Al3Sc (Pm-3m), dissolved Cu, rich limits set by the pure elements or spontaneous vacancies, ignoring other compounds | optB86b-vdW on r2SCAN geometries (remark: the same calculation in r2SCAN missed its lab check) | equilibrium activation energy of diffusion by Al vacancies, from its most stable site (Al-rich): 2.58 eV | equilibrium activation energy of diffusion by Al vacancies, from its most stable site (Sc-rich): 1.94 eV
copper dialuminide (I4/mcm, No. 140), Li impurity, chemical-potential range limited by precipitation of the pure elements or by vacancies forming spontaneously, without other compounds as competing phases | RPBE on r2SCAN geometries (remark: the same calculation in r2SCAN missed its lab check; this route is in doubt) | equilibrium activation energy of diffusion by Al vacancies, from its most stable site (Cu-rich): 1.52 eV | equilibrium activation energy of diffusion by Al vacancies, from its most stable site (Al-rich): 1.75 eV
titanium trialuminide (I4/mmm, No. 139), Fe impurity, chemical-potential range limited by precipitation of the pure elements or by vacancies forming spontaneously, without other compounds as competing phases | r²SCAN (remark: this method missed its lab check; this route is in doubt) | equilibrium activation energy of diffusion by Al vacancies, from its most stable site (Ti-rich): 2.89 eV | equilibrium activation energy of diffusion by Al vacancies, from its most stable site (Al-rich): 4.80 eV
nickel monoaluminide (Pm-3m, No. 221), Mn impurity, chemical-potential range limited by precipitation of the pure elements or by vacancies forming spontaneously, without other compounds as competing phases | r²SCAN (remark: this method missed its lab check) | equilibrium activation energy of diffusion by Al vacancies, from its most stable site (Ni-rich): 3.09 eV | equilibrium activation energy of diffusion by Al vacancies, from its most stable site (Al-rich): 4.51 eV